[r2SCANh] Pb15PtZr4Ti12O48 (Cm): formation energy from the elements = -2.55 eV per atom
[HSE06] BeGa₂P₂Se (Pmn2₁): volume per atom = 19.4 Å³/atom
[r2SCAN] YMg₃N₃ (P6₃/mmc), (0001) face (remark: may be polar): surface energy = 1.73 J/m2
[r2SCAN] Sc2Ti12W4B4C17 (R-3m): magnetization M = 0.00 μ_B/atom
[r2SCAN] Pd₂ZnSi (P2₁): formation energy from the elements = -0.55 eV per atom
[r2SCAN] Pd₂PtSe (Cmcm): magnetization M = 0.00 μ_B/atom
[r2SCAN] PdHfTi2S6 (Cm), (001) surface (remark: may be polar): surface energy = 0.20 J/m2
[r2SCAN] LaBi₂O₄I (P4/mmm): mass density = 7.89 g/cm3, signed distance to the hull of all other phases (positive above) = -55 meV/atom, cohesive energy = 4.69 eV per atom
[r2SCAN] Ca₂PtAuC₈ (P-6m2): volume per atom = 14.0 Å³/atom
[r2SCAN] NaBa₂Sr₂SiS₄ (I-4): magnetization M = 0.00 μ_B/atom
[HSE06] Na₃Pr₂YO₆ (Fddd) (remark: 4f levels left out): calculated band gap = 5.25 eV
[HSE06] TlInTeO₆ (P-42₁m): calculated minimum vertical gap between the valence and conduction bands = 1.18 eV, calculated band gap including spin-orbit coupling = 1.14 eV
[SCAN] Ba2AcSF5 (P4/nmm): mass density = 5.81 g/cm3
[r2SCAN] ZnB₆N₆ (Cm): formation energy from the elements = -1.20 eV per atom
[r2SCAN] alpha-zinc sulphate, (011) face: valence band maximum below the vacuum level = 8.16 eV
[r2SCAN] Si₃₉C₄₁ (P1): magnetization M = 0.00 μ_B/atom
[r2SCAN] YPt₅In₂ (I4/mmm): volume per atom = 17.4 Å³/atom
[HSE06+D3] (NH₄)₂ThW₆(S₂)₆S₂Cl₁₄ (R-3): formation energy from the elements = -0.84 eV per atom
[r2SCAN] Li₆Ca₂PbO₆ (R-3): formation energy from the elements = -2.14 eV per atom
[HSE06] ZnAl₂P₂S (P3m1): calculated minimum vertical gap between the valence and conduction bands = 2.58 eV
[r2SCAN] Th3Co (Pnma): formation energy from the elements = -0.10 eV per atom
[the study of a defect in DD-RSH-CAM (with r2SCAN+rVV10's lattice and size correction)] BaAgTeF (P4/nmm), tellurium vacancy (V_Te): donor level below the CBM (DD-RSH-CAM) = 2.27 eV, DD-RSH-CAM acceptor transition level of the defect relative to the valence band maximum = 2.70 eV, DD-RSH-CAM energy separation between the deepest defect level and the nearer of the VBM and CBM = 0.80 eV
[r2SCAN] Tl2TaF7 (P21/c): compression modulus = 25 GPa
[r2SCAN] Y₁₂Hf₁₅N₂₈ (R-3m): formation energy from the elements = -1.95 eV per atom
[r2SCAN] Bi₆CdO₄(PO₄)₄ (P-1): modulus of rigidity (G) = 38 GPa, elastic modulus = 96 GPa
[r2SCAN] CrNb₂AsTe₃ (P2₁/m): mass density = 6.72 g/cm3, signed distance to the hull of all other phases (positive above) = 46 meV/atom, cohesive energy = 4.27 eV per atom, density of states at the Fermi energy = 0.36 per eV per atom
[r2SCAN+rVV10] Sr₈Zn₄Ta₃SbO₂₀F₄ (P1), (101) face (remark: perhaps lowered by a distortion): surface energy = 1.21 J/m2
[r2SCAN] Ho3Pt2 (P4/mbm), (111) surface: E_vac − EF = 3.53 eV
[the study of a defect (r2SCAN+rVV10, against HSE06's band edges)] Cu₂IBr (I-42d), hydrogen in an interstitial position (Hᵢ): ΔHf of the defect at EF = E_VBM + Eg/2 in its most favorable growth limit = 1.25 eV
[r2SCAN] WAl3 (C2/m): formation energy from the elements = -0.06 eV per atom
[a learned potential, on a structure that the potential relaxed and DFT didn't] Co₈Ge₇B (Pm): equilibrium volume V0 from ML force field relaxation only (no DFT relaxation) = 12.55 Å³/atom, E_f (MLIP energy and geometry, not DFT-relaxed) = -0.137 eV per atom, energy relative to competing phases from a machine-learning potential, on a geometry optimized with the potential but not with DFT = 105 meV/atom
[r2SCAN] Zn₅Ga₁₆Sn₃SbAs₂₃ (P1): volume per atom = 23.5 Å³/atom